{"compound": "LiAuCm4O8", "space_group": "Cmmm, orthorhombic", "system": "197Au Mössbauer spectrum", "method": "r²SCAN", "Au Mössbauer ΔEQ [mm/s]": 2.59, "Vzz(Au) [×10²¹ V/m²]": 24.4, "EFG asymmetry parameter η at the Au site": 0.00}
{"compound": "LaCuAu", "space_group": "P-6m2, hexagonal", "system": "197Au Mössbauer spectrum", "method": "r²SCAN", "Au Mössbauer ΔEQ [mm/s]": 3.38, "Vzz(Au) [×10²¹ V/m²]": 31.8, "EFG asymmetry parameter η at the Au site": 0.00}
{"compound": "Sr2AuGa3", "space_group": "Pmm2, orthorhombic", "system": "197Au Mössbauer spectrum", "method": "r²SCAN", "Au Mössbauer ΔEQ [mm/s]": 4.24, "Vzz(Au) [×10²¹ V/m²]": 38.0, "EFG asymmetry parameter η at the Au site": 0.56}
{"compound": "CrNi8Ir2", "space_group": "C2/m, monoclinic", "system": "193Ir Mössbauer spectrum", "method": "r²SCAN", "Ir Mössbauer ΔEQ [mm/s]": -0.26, "Vzz(Ir) [×10²¹ V/m²]": -1.64, "EFG asymmetry parameter η at the Ir site": 0.26}
{"compound": "Au2GaBi", "space_group": "Pmmn, orthorhombic", "system": "197Au Mössbauer spectrum", "method": "r²SCAN", "Au Mössbauer ΔEQ [mm/s]": -1.93, "Vzz(Au) [×10²¹ V/m²]": -18.1, "EFG asymmetry parameter η at the Au site": 0.19}
{"compound": "Y2AuSn2", "space_group": "C2/m, monoclinic", "system": "197Au Mössbauer spectrum", "method": "r²SCAN", "Au Mössbauer ΔEQ [mm/s]": 0.78, "Vzz(Au) [×10²¹ V/m²]": 7.21, "EFG asymmetry parameter η at the Au site": 0.31}
{"compound": "KIrBeH6", "space_group": "P312, trigonal", "system": "193Ir Mössbauer spectrum", "method": "r²SCAN", "Ir Mössbauer ΔEQ [mm/s]": 2.26, "Vzz(Ir) [×10²¹ V/m²]": 14.7, "EFG asymmetry parameter η at the Ir site": 0.00}
{"compound": "IrSCl", "space_group": "P3m1, trigonal", "system": "193Ir Mössbauer spectrum", "method": "r2SCAN+rVV10", "Ir Mössbauer ΔEQ [mm/s]": -0.83, "Vzz(Ir) [×10²¹ V/m²]": -5.35, "EFG asymmetry parameter η at the Ir site": 0.00}
{"compound": "CoIr2", "space_group": "I4/mmm, tetragonal", "system": "193Ir Mössbauer spectrum", "method": "r²SCAN", "Ir Mössbauer ΔEQ [mm/s]": 0.78, "Vzz(Ir) [×10²¹ V/m²]": 5.04, "EFG asymmetry parameter η at the Ir site": 0.00}
{"compound": "TiPd2Au", "space_group": "Pmmn", "system": "197Au Mössbauer spectrum", "method": "r²SCAN", "Au Mössbauer ΔEQ [mm/s]": 2.15, "Vzz(Au) [×10²¹ V/m²]": 19.6, "EFG asymmetry parameter η at the Au site": 0.47}
{"compound": "CsIr2Sb2", "space_group": "I4/mmm, tetragonal", "system": "193Ir Mössbauer spectrum", "method": "r2SCAN+rVV10", "Ir Mössbauer ΔEQ [mm/s]": 1.97, "Vzz(Ir) [×10²¹ V/m²]": 12.8, "EFG asymmetry parameter η at the Ir site": 0.00}
{"compound": "CaNiIrP2", "space_group": "I-4m2", "system": "193Ir Mössbauer spectrum", "method": "r²SCAN", "Ir Mössbauer ΔEQ [mm/s]": -0.89, "Vzz(Ir) [×10²¹ V/m²]": -5.79, "EFG asymmetry parameter η at the Ir site": 0.00}
{"compound": "Ba2AuPaTe5", "space_group": "Cmc21, orthorhombic", "system": "197Au Mössbauer spectrum", "method": "r2SCAN+rVV10", "Au Mössbauer ΔEQ [mm/s]": 1.59, "Vzz(Au) [×10²¹ V/m²]": 14.1, "EFG asymmetry parameter η at the Au site": 0.59}
{"compound": "VCo2Ir", "space_group": "P4/mmm, tetragonal", "system": "193Ir Mössbauer spectrum", "method": "r²SCAN", "Ir Mössbauer ΔEQ [mm/s]": -1.29, "Vzz(Ir) [×10²¹ V/m²]": -8.36, "EFG asymmetry parameter η at the Ir site": 0.00}
{"compound": "CuAuAl", "space_group": "Ama2, orthorhombic", "system": "197Au Mössbauer spectrum", "method": "r²SCAN", "Au Mössbauer ΔEQ [mm/s]": -2.07, "Vzz(Au) [×10²¹ V/m²]": -19.5, "EFG asymmetry parameter η at the Au site": 0.02}
{"compound": "YPd3AuB", "space_group": "P6/mmm, hexagonal", "system": "197Au Mössbauer spectrum", "method": "r²SCAN", "Au Mössbauer ΔEQ [mm/s]": -2.60, "Vzz(Au) [×10²¹ V/m²]": -24.5, "EFG asymmetry parameter η at the Au site": 0.00}
{"compound": "LaAuSnS", "space_group": "R-3m, rhombohedral", "system": "197Au Mössbauer spectrum", "method": "r2SCAN+rVV10", "Au Mössbauer ΔEQ [mm/s]": 0.61, "Vzz(Au) [×10²¹ V/m²]": 5.74, "EFG asymmetry parameter η at the Au site": 0.00}
{"compound": "CaRhIrP2", "space_group": "C2/m, monoclinic", "system": "193Ir Mössbauer spectrum", "method": "r²SCAN", "Ir Mössbauer ΔEQ [mm/s]": 1.41, "Vzz(Ir) [×10²¹ V/m²]": 8.24, "EFG asymmetry parameter η at the Ir site": 0.84}
{"compound": "Ti6IrZn", "space_group": "Amm2, orthorhombic", "system": "193Ir Mössbauer spectrum", "method": "r²SCAN", "Ir Mössbauer ΔEQ [mm/s]": -1.71, "Vzz(Ir) [×10²¹ V/m²]": -11.0, "EFG asymmetry parameter η at the Ir site": 0.28}
{"compound": "PtCu2Au", "space_group": "Pmmm, orthorhombic", "system": "197Au Mössbauer spectrum", "method": "r²SCAN", "Au Mössbauer ΔEQ [mm/s]": 1.55, "Vzz(Au) [×10²¹ V/m²]": 13.0, "EFG asymmetry parameter η at the Au site": 0.90}
{"compound": "Nd2AuP2O", "space_group": "C2/m, monoclinic", "system": "197Au Mössbauer spectrum", "method": "r²SCAN", "Au Mössbauer ΔEQ [mm/s]": 6.00, "Vzz(Au) [×10²¹ V/m²]": 55.7, "EFG asymmetry parameter η at the Au site": 0.32}
{"compound": "CrPd6Au2", "space_group": "P42/mnm, tetragonal", "system": "197Au Mössbauer spectrum", "method": "r²SCAN", "Au Mössbauer ΔEQ [mm/s]": -0.56, "Vzz(Au) [×10²¹ V/m²]": -5.24, "EFG asymmetry parameter η at the Au site": 0.26}
{"compound": "RhIr4", "space_group": "I4/m, tetragonal", "system": "193Ir Mössbauer spectrum", "method": "r²SCAN", "Ir Mössbauer ΔEQ [mm/s]": -0.15}
{"compound": "Ti5IrZn4", "space_group": "P4/mmm", "system": "193Ir Mössbauer spectrum", "method": "r²SCAN", "Ir Mössbauer ΔEQ [mm/s]": -2.59, "Vzz(Ir) [×10²¹ V/m²]": -16.8, "EFG asymmetry parameter η at the Ir site": 0.00}